- excess Cu atom in non-crystalline Hf2Si2O5N2, charge +1, Fermi level at mid-gap, mean over cells' lowest sites: r2SCAN (remark: not checked against measurements; a learned potential made the glass) solution energy (against bulk Cu) 1.04 eV, solution energy (against a free Cu atom) -2.85 eV
- selenium atom replacing molybdenum in a free-standing 2H-MoSe2 monolayer: r2SCAN+rVV10 + spin-orbit coupling (remark: such values missed their lab check) transition level above valence band (+1/0) -0.02 eV, transition level below conduction band (+1/0) 1.48 eV, transition level relative to the vacuum level (+1/0) -5.50 eV, transition level above valence band (0/-1) 1.00 eV, transition level below conduction band (0/-1) 0.47 eV, transition level relative to the vacuum level (0/-1) -4.48 eV
- gas-phase InCl(NH2)2 fragmentation yielding InCl(NH2) and NH2: r2SCAN-D4//ωB97X-D3(BJ) (remark: not checked against measurements) bond dissociation energy at 0 K 2.72 eV
- an isolated pair of neutral B and Co atoms, lowest electronic state found, positive if the Co end is positive: scalar-relativistic r2SCAN dipole moment (0.8 Å apart) 0.60 D, dipole moment (0.9 Å apart) 1.80 D, dipole moment (1 Å apart) 2.43 D, dipole moment (1.1 Å apart) 2.79 D, dipole moment (1.2 Å apart) 3.06 D, dipole moment (1.3 Å apart) 0.94 D
- 2H-WS2 (P63/mmc), Si on W's site: HSE06 highest stable charge 0.00 e, lowest stable charge -2 e
- the reaction Ir(MeCp)(chd)* → Ir(cyclo[CH2CHCHCHCHCH])(MeCp)* + H* on Ir(111) precovered with 1.2 (MeCp) per nm², 1.61 nm² cell, chd: 1,3-cyclohexadiene: r2SCAN+rVV10//rev-vdW-DF2 (remark: the same calculation in rev-vdW-DF2 missed its lab check on clean surfaces' barriers; any barrier to entering the layer is left out) energy of the transition state relative to the gas-phase reactant -0.69 eV
- N on O's site in amorphous In-Ga-Zn oxide (In:Ga:Zn = 2:1:2), at an O site originally bonded to Zn at 1.97 Å, In at 2.04 Å, In at 2.09 Å: DD-PBE0 (remark: a learned potential made the glass; not checked against measurements, and a related check on crystals missed; one site in one model) reaction energy of filling the O vacancy (negative if favourable) (from ½N2, charge 0 when empty and -1 when filled, Fermi level at the conduction band minimum) 0.83 eV, reaction energy of filling the O vacancy (negative if favourable) (from ½N2, charge +2 when empty and -1 when filled, Fermi level at the conduction band minimum) -0.19 eV
- amorphous mixed oxide of indium, gallium and zinc in the atomic proportions 10:1:1, In atom (neighbours O at 2.11, 2.11, 2.11, 2.23, 2.26 and 2.30 Å; nearest metal Ga at 3.02 Å; 5.13 Å from the defect) at an O vacancy (charge +1; the missing O was bonded to 2 In and 1 Ga; nearest metals Ga at 2.0 Å, In at 2.3 Å, In at 2.7 Å, Zn at 3.6 Å and Ga at 3.8 Å): HSE06 on r2SCAN geometries (remark: not checked against measurements; a learned potential made the glass; this method's Ga and In couplings were 30 to 70% too small in two measured radicals; the isotropic part lacks core polarization; this form is never the stable one in HSE06) isotropic ¹¹⁵In hyperfine coupling 59.5 MHz, principal ¹¹⁵In hyperfine value (smallest in size) 56.4 MHz, principal ¹¹⁵In hyperfine value (middle in size) 56.6 MHz, principal ¹¹⁵In hyperfine value (largest in size) 65.5 MHz